First-principles data

formula & space group & system & method & remark & result \\
\hline
TiGeO4 & P21/c, no. 14 & Cl replacing O, 4e site at (0.35, 0.7, 0.66), most favorable growth conditions for the defect & r2SCAN with HSE06 band edges & further charges may be stable & formation energy (E_F = E_g/2) 1.46 eV \\
HfK2H6 & P-62m, no. 189 & Na replacing K, in equilibrium with the host's decomposition products & r2SCAN with HSE06 band edges & - & defect formation energy of the +1 charge state for E_F at the valence band edge -0.80 eV \\
In2TeO6 (indium tellurate) & P321, no. 150 & C replacing O, at (0.09, 0.21, 0.22), Wyckoff 6g, synthesis conditions most conducive to this defect & r2SCAN with HSE06 band edges & further charges may be stable & defect formation energy of the +2 charge state for E_F at the valence band edge -0.27 eV; defect formation energy of the +1 charge state for E_F at the valence band edge 2.53 eV \\
GaMnFe2 & Immm, no. 71 & - & r2SCAN with spin–orbit coupling & - & magnetocrystalline anisotropy K 0.24 MJ/m³; MCA energy 0.026 meV per magnetic atom; anisotropy field 0.32 T; magnetic hardness parameter κ 0.29; theoretical limit of the magnetic energy product (BH)_max 407 kJ/m³ \\
Ir2VGa & P4/mmm & - & r²SCAN & - & paramagnetic Curie–Weiss temperature 8.8 K \\
LaAs2 (lanthanum diarsenide) & P21/c, no. 14 & Si replacing As, Wyckoff position 4e at (0.28, 0.62, 0.45) & HSE06 & - & ε(-/0) − E_v 0.16 eV; E_c − ε(-/0) 0.24 eV \\
Pt2Ni5Co & I4/mmm, no. 139 & - & r²SCAN & - & V_zz at the Pt nucleus 7.32 ×10²¹ V/m²; asymmetry parameter η of the Pt EFG tensor 0.00 \\
Ag2ZnSiO4 & Pc & - & r²SCAN & - & rms displacement u_rms of Si along [100] at T = 298 K 0.093 angstrom; root-mean-square displacement of silicon atoms along b at 298 K 0.096 angstrom; rms displacement of Si along c at 298 K 0.091 angstrom; rms displacement u_rms of O along [100] at T = 298 K 0.117 angstrom; root-mean-square displacement of oxygen atoms along b at 298 K 0.123 angstrom; rms displacement of O along c at 298 K 0.113 angstrom \\